Calculated properties

r2SCAN meta-GGA run on cubic PbY₃C (space group Pm3̄m, cubic), Sb dopant on a Pb site, site fraction 1/8 finished: substitutional energy = -0.3 eV
DFT (PBEsol) run on tetragonal NbTiZrN₃ (space group I4mm, tetragonal), (110) surface, film 4.4 angstroms in thickness finished: electronic DOS in a window of about ±0.2 eV centered on the Fermi energy = 0.545 states/eV per atom
PET-OMat-S (machine-learned potential) run on InGa4As4Sb (space group Cm) finished: E_f = -0.3 eV atom⁻¹
HSE06 hybrid DFT run on La2IrRh3Ga4 (space group P-4m2), neutral N interstitial, 30-atom cell finished: electronic DOS in a window of about ±0.4 eV centered on the Fermi energy = 0.350 states/eV per atom
r2SCAN meta-GGA run on monoclinic ordered Hf₀.₅Zr₁.₅Ni₃ (space group Cm, monoclinic) finished: ρ = 8.851 g/cm³, mean distance to the closest neighbouring atom = 2.451 Å, lattice parameter a = 8.530 Å, b-axis length = 4.940 Å, c-axis lattice parameter = 7.163 Å, β (conventional cell) = 90.18 °
r2SCAN meta-GGA run on InAl3P2As2 (space group P1), Sb substituting for P (next to 3 Al and 1 In), 1 in 12 finished: lattice parameter a = 4.032 Å, b-axis length = 6.989 Å, c-axis lattice parameter = 6.998 Å, mean dopant–neighbour distance over the 4 closest atoms = 2.649 Å, volumetric strain based on volume per atom = 1.452 %
r2SCAN meta-GGA run on tetragonal NbZrN (space group P4/nmm, tetragonal), (100) surface, film 9.9 angstroms in thickness finished: work function = 3.2 eV
r2SCAN meta-GGA run on Sc2PtPd, (110) film, about 9 Å thick, with Ru for the outermost Pd (remark: doubtful) finished: electronic DOS in a window of about ±0.2 eV centered on the Fermi energy = 0.562 states/eV per atom
DFT-LDA run on thortveitite-type Sc₂Ge₂O₇ (space group C2/m, monoclinic), Pd dopant on a Ge site, site fraction 1/6 (remark: doubtful: it includes the strain energy of another functional's geometry) finished: substitutional energy = 5.6 eV
rev-vdW-DF2 run on 2H-WS2 (space group P63/mmc), sheet, 4 layers finished: cleaving energy = 0.4 J/m2
DFT (PBEsol) run on rhombohedral NiSr₄O₆ (space group R3̄c, rhombohedral) finished: elastic tensor component C13 = 56.00 GPa, elastic tensor component C33 = 217.5 GPa, elastic tensor component C44 = 53.18 GPa, polycrystalline Poisson's ratio ν (Hill average) = 0.264
DFT (PBEsol) run on orthorhombic SnCdAs₂ (space group Fdd2, orthorhombic) finished: volume per atom = 28 A^3/atom
DFT (PBEsol) run on MnMoAs, thin film exposing the (110) face, slab thickness of about 8 Å, indexed in the ordered cell, Mn atoms nearest the surface replaced with Cr finished: work function = 4.2 eV
HSE06 hybrid DFT run on TiV4Cr (space group C2/m), (010) surface, 6.2 Å film finished: work function = 4.8 eV
MACE-MPA-0 (machine-learned potential) run on tetragonal Al₅NiIrRu₃ (space group P4mm, tetragonal), Cu dopant on a Ni site, site fraction 1/4 finished: substitutional energy = 0.7 eV
r2SCAN meta-GGA run on scheelite WSrO₄ (space group I4₁/a, tetragonal), Pt dopant on a W site, x_Pt = 25% finished: total spin moment m_s of the cell = 2 μB, maximum local spin moment = 0.576 μB
DFT (PBEsol) run on trigonal Al₃Cu₄Ag (space group P3m1, trigonal), (112̄0) surface, film 4.1 angstroms in thickness finished: electronic DOS in a window of about ±0.2 eV centered on the Fermi energy = 0.436 states/eV per atom
PBEsol+DMFT run on trigonal PbCoIrO₆ (space group P312, trigonal) finished: highest long-lived on-site d-electron moment in the paramagnetic (PM) phase = 0.074 μB, maximum equal-time d-shell moment = 1.223 μB
HSE06 hybrid DFT run on tetragonal Al₄P₂BiAs (space group I4̄, tetragonal) finished: ρ = 4.019 g/cm³, mean distance to the closest neighbouring atom = 2.431 Å, lattice parameter a = 5.735 Å, c-axis lattice parameter = 11.40 Å, mean nearest-neighbour (NN) distance of bismuth for a coordination number of 4 = 2.665 Å, mean nearest-neighbour (NN) distance of arsenic for a coordination number of 4 = 2.488 Å
DFT (PBEsol) run on CoPt2Ni (space group Cm), Cu substituting for Ni (site 3 of 3), 1 in 12 (remark: doubtful: it relaxed to a cell whose proportions differ from the given one's by over 8%) finished: electronic DOS in a window of about ±0.4 eV centered on the Fermi energy = 1.260 states/eV per atom, near-E_F spin polarization = -43.66 %, total spin moment m_s of the cell = 38.55 μB, maximum local spin moment = 1.942 μB
DFT (PBEsol) run on trigonal ZnCd₂Mg₃S₆ (space group P3m1, trigonal), neutral H interstitial, 48-site supercell, all Δμ = 0 relative to the elemental phases finished: formation energy E_f = 2.1 eV
r2SCAN meta-GGA run on cubic FeMnAs (space group F4̄3m, cubic) (remark: doubtful) finished: lattice parameter a = 5.587 Å
rVV10 run on tetragonal ordered CoIn₀.₂Al₀.₈ (space group P4/mmm, tetragonal) finished: electronic DOS in a window of about ±0.2 eV centered on the Fermi energy = 0.440 states/eV per atom
DFT-LDA run on hexagonal NiMg₂Si (space group P6₃/mmc, hexagonal), (112̄0) surface, film 4.1 angstroms in thickness finished: work function = 3.8 eV